{"compound": "zircon-type yttrium vanadate", "system": "temperature: 300", "method": "r2SCAN meta-GGA", "c-axis phonon thermal conductivity κph at T = 300 K (Boltzmann transport equation, r²SCAN meta-GGA) [W m-1 K-1]": 11.30, "experimental value": "thermal conductivity 9.5 W/(m K) (single crystal, along c, undoped, approximate literature average)"}
{"compound": "MgZnTeSe", "space_group": "P3m1", "system": "temperature: 300", "method": "r2SCAN meta-GGA", "c-axis phonon thermal conductivity κph at T = 300 K (Boltzmann transport equation, r²SCAN meta-GGA) [W m-1 K-1]": 10.92}
{"compound": "HfZr2N4", "space_group": "No. 62", "system": "temperature: 300", "method": "r2SCAN meta-GGA", "c-axis phonon thermal conductivity κph at T = 300 K (Boltzmann transport equation, r²SCAN meta-GGA) [W m-1 K-1]": 6.18}
{"compound": "GaAl4Sb5", "space_group": "No. 82", "system": "temperature: 300", "method": "r2SCAN meta-GGA", "c-axis phonon thermal conductivity κph at T = 300 K (Boltzmann transport equation, r²SCAN meta-GGA) [W m-1 K-1]": 39.27}